Formula & System & Method & Product ρλ of resistivity and mean free path (constant mean free path, along a) [×10⁻¹⁶ Ω m²] & Product ρλ of resistivity and mean free path (constant mean free path, along c) [×10⁻¹⁶ Ω m²] & Product ρλ of resistivity and mean free path (constant mean free path, from the conductivity's mean over directions) [×10⁻¹⁶ Ω m²] \\
\hline
D023 Pd$_3$Tl & after r2SCAN structural relaxation & LAK & 35.0 & 36.9 & 35.6 \\